DFT results

Al3PAs2 (I-4m2)
functional: r²SCAN
unit-cell parameter a: 3.967 Å
lattice parameter c: 16.81 Å

MnFeCo₆ (Pmm2)
functional: GGA-PBE
remark: doubtful
unit-cell parameter a: 2.494 Å
length of lattice vector b: 4.020 Å
lattice parameter c: 8.684 Å